We ran rev-vdW-DF2 on Ni(PF3)4 on Ni/Si-terminated NiSi(111) in the presence of preadsorbed PF3 (1.9 × 10¹⁴ cm⁻²) (1.54 nm² cell) and found that its maximum Ni-P bond length within the adsorbate is 2.10 Å and its d_F–P of the adsorbed species is 1.58 Å.